DFT results

1. In<sub>2</sub>CuAg (space group Pmm2), at 8 GPa: WC density of states within about 0.2 eV of the Fermi energy 0.267 states/eV per atom, average v<sub>F</sub> 9.524 10⁵ m/s